DFT results

InGaAlAs3 (space group P3m1), (11-20) surface, 8.3 Å film by PET-MAD-S 1.6+D3(BJ) (machine-learned potential) -> surface energy 0.78 J/m2
orthorhombic Pt₃RbCsS₄ (110) (space group Fmm2, orthorhombic), 8.3 Å film by PET-MAD-S 1.6 (machine-learned potential) -> surface energy 0.88 J/m2
trigonal Ru₉Nb₂Ta (0001) (space group P3̄m1, trigonal), 13.3 Å film by DFT (PBEsol) -> surface energy 2.57 J/m2
beta-SrSi₂ (100), 6.6 Å film by rev-vdW-DF2 (remark: doubtful: it includes the strain energy of another functional's geometry) -> surface energy 0.99 J/m2